Calculated properties

* Sc5Ge2Se2 (space group Cmce): r2SCAN net magnetization 0.16 T, spin polarization P at the Fermi energy -24 %
* CrRu4Ga3 (space group I4/mmm): r2SCAN calculated band-gap energy 0.00 eV
* V3Cr2Au (space group P4/mmm): r2SCAN ρλ product along the least favorable axis 16.3 ×10⁻¹⁶ Ω m², spin polarization of the current -6 %
* ZnBeS2 (space group P3m1): r2SCAN shifted to the HSE06 gap E_onset (direct absorption, α = 1/μm) 4.50 eV, calculated onset energy in excess of the band gap E_g 0.28 eV, E_onset (direct absorption, α = 10/μm) 5.52 eV, direct optical absorption coefficient α at λ = 589 nm 0.00 per μm, ideal solar cell efficiency for a 0.5 μm thick absorber with direct absorption only 0.0 %
* TiPdPt14 (space group P4/mmm): r2SCAN average Bader volume of Ti 8.6 Å³, average Bader volume of Pd 13.3 Å³, average Bader volume of Pt 15.8 Å³
* Zr2Pt9Al (space group P4/mmm): r2SCAN imaginary dielectric function ε_2 (interband only) at 3 eV 24, imaginary dielectric function ε_2 (interband only) at 5 eV 9.3
* VFePt6 (space group P4/mmm): r2SCAN partial DOS of V 3d states at E_F per eV and V atom 0.95, partial DOS of Fe 3d states at E_F per eV and Fe atom 0.58, partial DOS of Pt 5d states at E_F per eV and Pt atom 0.64
* MnCu14Al (space group Amm2): r2SCAN D(E_F) 0.37 per eV per atom
* KSb(PO4)2 (space group R-3): r2SCAN m_h* (ab plane) 5.4 mₑ, effective hole mass along the crystallographic c axis 2.2 mₑ
* NiPtNbO6 (space group P4_2nm): r2SCAN+U mean atoms-in-molecules (AIM) charge on Ni 1.42 e, mean atoms-in-molecules (AIM) charge on Pt 1.88 e, mean atoms-in-molecules (AIM) charge on Nb 2.88 e, mean atoms-in-molecules (AIM) charge on O -1.03 e
* HfGeS4 (space group Cmc2_1): r2SCAN+rVV10 average volume per atom 21.6 A^3/atom
* CuAlGeTe4 (space group I-4): r2SCAN+rVV10 second-order elastic constant C16 0.0 GPa